{"formula": "As4 Co1 Pd1", "sg": "P2/m", "xc": "DFT-r2SCAN", "mean Co Bader volume [Å3]": 11.3, "mean Pd Bader volume [Å3]": 16.6, "mean As Bader volume [Å3]": 18.6}
{"formula": "Ta6RuRh5", "sg": "Immm", "xc": "DFT-r2SCAN", "mean Ta Bader volume [Å3]": 13.8, "mean Ru Bader volume [Å3]": 17.6, "mean Rh Bader volume [Å3]": 17.5}
{"formula": "YIr2In5", "sg": "Immm", "xc": "DFT-r2SCAN", "mean Y Bader volume [Å3]": 17.5, "mean Ir Bader volume [Å3]": 26.3, "mean In Bader volume [Å3]": 20.7}
{"formula": "C13H11ClO4", "sg": "P-1", "xc": "r²SCAN+rVV10", "mean C Bader volume [Å3]": 9.0, "mean H Bader volume [Å3]": 6.0, "mean O Bader volume [Å3]": 16.7, "mean Cl Bader volume [Å3]": 27.7}
{"formula": "TaCrP4", "sg": "Cm", "xc": "DFT-r2SCAN", "mean Ta Bader volume [Å3]": 12.2, "mean Cr Bader volume [Å3]": 9.3, "mean P Bader volume [Å3]": 16.6}
{"formula": "RbAu3Ga2", "sg": "Pnma", "xc": "DFT-r2SCAN", "mean Rb Bader volume [Å3]": 25.8, "mean Au Bader volume [Å3]": 26.0, "mean Ga Bader volume [Å3]": 14.7}
{"formula": "Mg1 O6 Ru1 Sr2", "sg": "Fm-3m", "xc": "DFT-r2SCAN", "mean Sr Bader volume [Å3]": 15.8, "mean Mg Bader volume [Å3]": 4.3, "mean Ru Bader volume [Å3]": 8.9, "mean O Bader volume [Å3]": 12.7}
{"formula": "Ga2 La8 Pd1", "sg": "C2/m", "xc": "DFT-r2SCAN", "mean La Bader volume [Å3]": 29.8, "mean Pd Bader volume [Å3]": 32.7, "mean Ga Bader volume [Å3]": 33.2}
{"formula": "B2 O6 Tl2 Zr1", "sg": "R-3m", "xc": "r²SCAN+rVV10", "mean Tl Bader volume [Å3]": 25.6, "mean Zr Bader volume [Å3]": 9.9, "mean B Bader volume [Å3]": 1.6, "mean O Bader volume [Å3]": 14.8}
{"formula": "Rb2Sc2As2O", "sg": "I4/mmm", "xc": "r²SCAN+rVV10", "mean Rb Bader volume [Å3]": 28.4, "mean Sc Bader volume [Å3]": 10.6, "mean As Bader volume [Å3]": 37.9, "mean O Bader volume [Å3]": 14.6}
{"formula": "F6 Pt1 Rb1 Tl1", "sg": "P312", "xc": "DFT-r2SCAN", "mean Rb Bader volume [Å3]": 28.5, "mean Tl Bader volume [Å3]": 31.8, "mean Pt Bader volume [Å3]": 12.4, "mean F Bader volume [Å3]": 16.8}
{"formula": "Ca3 P1 Sb1", "sg": "C2/m", "xc": "r²SCAN+rVV10", "mean Ca Bader volume [Å3]": 15.3, "mean Sb Bader volume [Å3]": 54.7, "mean P Bader volume [Å3]": 39.2}
{"formula": "C1 S5 Ta4", "sg": "C2/m", "xc": "DFT-r2SCAN", "mean Ta Bader volume [Å3]": 12.2, "mean C Bader volume [Å3]": 11.5, "mean S Bader volume [Å3]": 22.4}
{"formula": "C20H17F5N2O2", "sg": "P1", "xc": "r²SCAN+rVV10", "mean C Bader volume [Å3]": 8.5, "mean H Bader volume [Å3]": 6.5, "mean O Bader volume [Å3]": 12.9, "mean N Bader volume [Å3]": 15.8, "mean F Bader volume [Å3]": 15.0}
{"formula": "Ba1 F7 Fe1 Mn1", "sg": "P21/c", "xc": "r²SCAN+U", "mean Ba Bader volume [Å3]": 23.7, "mean Mn Bader volume [Å3]": 9.8, "mean Fe Bader volume [Å3]": 7.2, "mean F Bader volume [Å3]": 13.9}
{"formula": "C15 ScFe2", "xc": "DFT-r2SCAN", "mean Sc Bader volume [Å3]": 11.1, "mean Fe Bader volume [Å3]": 16.2}
{"formula": "Ga3 Mg2 V1", "sg": "Cmcm", "xc": "DFT-r2SCAN", "mean Mg Bader volume [Å3]": 6.9, "mean V Bader volume [Å3]": 16.6, "mean Ga Bader volume [Å3]": 24.7}
{"formula": "BiNbF10", "sg": "P-1", "xc": "r²SCAN+rVV10", "mean Bi Bader volume [Å3]": 11.7, "mean Nb Bader volume [Å3]": 8.8, "mean F Bader volume [Å3]": 14.7}
{"formula": "ScO2", "sg": "C2/m", "xc": "DFT-r2SCAN", "mean Sc Bader volume [Å3]": 8.4, "mean O Bader volume [Å3]": 11.6}
{"formula": "F3 Rb2", "sg": "Cmc21", "xc": "DFT-r2SCAN", "mean Rb Bader volume [Å3]": 25.0, "mean F Bader volume [Å3]": 16.3}
{"formula": "In3 Pt2 Sc2 Ti1", "sg": "Amm2", "xc": "DFT-r2SCAN", "mean Sc Bader volume [Å3]": 11.0, "mean Ti Bader volume [Å3]": 11.2, "mean Pt Bader volume [Å3]": 25.5, "mean In Bader volume [Å3]": 23.9}
{"formula": "anatase HfO2", "xc": "DFT-r2SCAN", "mean Hf Bader volume [Å3]": 10.3, "mean O Bader volume [Å3]": 15.9}
{"formula": "Ag5In2F12", "sg": "C2/m", "xc": "DFT-r2SCAN", "mean Ag Bader volume [Å3]": 18.6, "mean In Bader volume [Å3]": 10.5, "mean F Bader volume [Å3]": 12.5}
{"formula": "Ca1 In1 Pt2 Si1", "sg": "P4/nmm", "xc": "DFT-r2SCAN", "mean Ca Bader volume [Å3]": 13.5, "mean Pt Bader volume [Å3]": 26.3, "mean In Bader volume [Å3]": 19.9, "mean Si Bader volume [Å3]": 11.4}
{"formula": "Ag3 Pd1 Sn4 Sr2", "sg": "P-4m2", "xc": "DFT-r2SCAN", "mean Sr Bader volume [Å3]": 20.7, "mean Pd Bader volume [Å3]": 24.4, "mean Ag Bader volume [Å3]": 24.7, "mean Sn Bader volume [Å3]": 27.6}
{"formula": "Ag2 Au3 La2", "sg": "Cmcm", "xc": "DFT-r2SCAN", "mean La Bader volume [Å3]": 22.7, "mean Ag Bader volume [Å3]": 20.8, "mean Au Bader volume [Å3]": 26.5}
{"formula": "Co1 Ga1 Mn4 N2", "sg": "P-6m2", "xc": "DFT-r2SCAN", "mean Mn Bader volume [Å3]": 10.1, "mean Co Bader volume [Å3]": 14.7, "mean Ga Bader volume [Å3]": 16.8, "mean N Bader volume [Å3]": 9.7}
{"formula": "Mn1 Pt12 Y3", "sg": "P4/mmm", "xc": "DFT-r2SCAN", "mean Y Bader volume [Å3]": 12.1, "mean Mn Bader volume [Å3]": 9.8, "mean Pt Bader volume [Å3]": 18.4}
{"formula": "CrVO4-type TlPO4", "xc": "DFT-r2SCAN", "mean Tl Bader volume [Å3]": 15.2, "mean P Bader volume [Å3]": 2.9, "mean O Bader volume [Å3]": 15.1}
{"formula": "Co3 O8 Ti1", "sg": "P63mc", "xc": "r²SCAN+U", "mean Co Bader volume [Å3]": 6.6, "mean Ti Bader volume [Å3]": 7.0, "mean O Bader volume [Å3]": 11.5}
{"formula": "Cu4 Ga2 La3", "sg": "C2/m", "xc": "DFT-r2SCAN", "mean La Bader volume [Å3]": 22.8, "mean Cu Bader volume [Å3]": 19.7, "mean Ga Bader volume [Å3]": 21.3}
{"formula": "C10H16Ga2", "sg": "P21/c", "xc": "r²SCAN+rVV10", "mean Ga Bader volume [Å3]": 13.6, "mean C Bader volume [Å3]": 12.2, "mean H Bader volume [Å3]": 6.5}